MgGeZnSe₃ (P3m1, No. 156), P = 0.5 GPa by SevenNet-0 (machine-learned potential) → atomic volume 22.7 Å³/atom
CuGeP2 (I-42d) by r²SCAN → E_f -0.08 eV per atom